{"compound": "fcc-Ir(111)/O/fcc-Ir(111) with an interfacial O areal density of 15.6 nm⁻²", "system": "listed from the bottom up, close-packed rows parallel, the two leads twinned", "method": "r2SCAN meta-GGA", "remark": "an idealized interface; a lower structure may exist", "net Bader charge per unit area of the O [e/nm²]": -13.2}
{"compound": "Mo/Mo via interface, bcc (001) on both sides, with 15.1 O atoms/nm² at the interface", "system": "listed from the bottom up, close-packed rows parallel", "method": "r2SCAN meta-GGA", "remark": "an idealized interface; a lower structure may exist", "net Bader charge per unit area of the O [e/nm²]": -18.0}